First-principles data

r²SCAN+rVV10 gives PbBrCl (Pnma) a formation energy of -1.3 eV per atom.

r2SCAN meta-GGA predicts that Ti$_{3}$Rh$_{9}$Pt$_{6}$H$_{2}$ (C2) has a formation energy of -0.5 eV per atom.

r2SCAN meta-GGA gives LaEu2O4Br (R-3m) a formation energy of -3.1 eV per atom.

GGA-PBE predicts that CsLiIr4B4 (P4/mmm) has a formation energy of -0.3 eV per atom.

GGA-PBE gives D022 NbPd$_{3}$ (I4/mmm) a formation energy of -0.4 eV per atom.

r2SCAN meta-GGA predicts that Th$_{2}$Ir$_{4}$B$_{4}$C$_{2}$H (C2) (no spin) has a formation energy of -0.6 eV per atom.

r2SCAN meta-GGA gives NiP (Cmc2$_{1}$) a formation energy of -0.4 eV per atom.

r²SCAN+rVV10 predicts that rhombohedral CaUO$_{4}$ has a formation energy of -3.5 eV per atom. Experiment gives CaUO4 (R-3m) a formation enthalpy of -2002.3 kJ/mol (298.15 K, solution calorimetry).

GGA-PBE gives AlB2-type BaGa$_{2}$ a formation energy of -0.5 eV per atom.

r²SCAN+rVV10 gives Ra$_{2}$HgP$_{2}$ (Ibam) a formation energy of -0.8 eV per atom.

rev-vdW-DF2 gives MgWO4 (F-43m) a formation energy of -2.5 eV per atom. Experiment gives MgWO4 (P2/c) a formation enthalpy of -345.2 kcal/mol (298 K).

r2SCAN meta-GGA predicts that ZrFeAs (P-62m) has a formation energy of -0.8 eV per atom.

r²SCAN+rVV10 gives TlCu$_{4}$Se$_{3}$ (P4/mmm) a formation energy of -0.2 eV per atom.

r2SCAN meta-GGA gives LaYCu$_{4}$ (P6/mmm) a formation energy of -0.2 eV per atom.

r2SCAN meta-GGA predicts that UCo (Pm-3m) has a formation energy of 0.1 eV per atom.

r2SCAN meta-GGA predicts that K$_{4}$CdAs$_{2}$ (R-3m) has a formation energy of -0.6 eV per atom.

r2SCAN meta-GGA predicts that Li$_{3}$(SO$_{4}$)Br (P4/nmm) has a formation energy of -1.9 eV per atom.

r2SCAN meta-GGA gives Zr$_{2}$Pt$_{2}$In (P4/mbm) a formation energy of -1.0 eV per atom.

GGA-PBEsol predicts that La$_{3}$Ir$_{2}$In$_{2}$Si$_{2}$ (P-4m2) has a formation energy of -0.7 eV per atom.

r²SCAN+rVV10 gives PbSe$_{3}$ (I4/mcm) a formation energy of -0.2 eV per atom.

r2SCAN meta-GGA predicts that GdY2Hg3 (P4/mmm) has a formation energy of -0.6 eV per atom.

GGA-PBEsol predicts that Ag10HgSb (C2) has a formation energy of 0.0 eV per atom.

r²SCAN+rVV10 predicts that Ba$_{3}$Al$_{2}$Ge$_{2}$ (Immm) has a formation energy of -0.6 eV per atom.

HSE06 hybrid DFT predicts that Y$_{2}$O$_{2}$Te (P-3m1) has a formation energy of -3.1 eV per atom.